Computed values

Compound & Symmetry & Method & Result \\
\hline
RuCr2N & R3m, No. 160 & r2SCAN & ⟨q_Bader⟩(Cr) 1.07 e; ⟨q_Bader⟩(Ru) -0.61 e; ⟨q_Bader⟩(N) -1.53 e \\
SiPI & Pca21, No. 29 & r2SCAN+rVV10 & ⟨q_Bader⟩(Si) 2.03 e; ⟨q_Bader⟩(P) -1.53 e; ⟨q_Bader⟩(I) -0.49 e \\
Ni2SiP & P21/c, No. 14 & r2SCAN & ⟨q_Bader⟩(Ni) -0.10 e; ⟨q_Bader⟩(Si) 0.50 e; ⟨q_Bader⟩(P) -0.30 e \\
PdRhNi2Si2 & P4mm, No. 99 & r2SCAN & ⟨q_Bader⟩(Ni) -0.28 e; ⟨q_Bader⟩(Rh) -0.46 e; ⟨q_Bader⟩(Pd) -0.39 e; ⟨q_Bader⟩(Si) 0.71 e \\
Ag3Tb2RbTe5 & Cmcm, No. 63 & r2SCAN+rVV10 & ⟨q_Bader⟩(Rb) 0.80 e; ⟨q_Bader⟩(Ag) 0.10 e; ⟨q_Bader⟩(Tb) 1.77 e; ⟨q_Bader⟩(Te) -0.93 e \\
Sr3SeS2 & P-3m1 & r2SCAN+rVV10 & ⟨q_Bader⟩(Sr) 1.52 e; ⟨q_Bader⟩(Se) -1.49 e; ⟨q_Bader⟩(S) -1.53 e \\
Al5CuNiLa & Imm2, No. 44 & r2SCAN & ⟨q_Bader⟩(La) 1.43 e; ⟨q_Bader⟩(Ni) -3.57 e; ⟨q_Bader⟩(Cu) -2.92 e; ⟨q_Bader⟩(Al) 1.01 e \\
Mn23Th6 & Fm-3m, No. 225 & r2SCAN & ⟨q_Bader⟩(Th) 0.96 e; ⟨q_Bader⟩(Mn) -0.25 e \\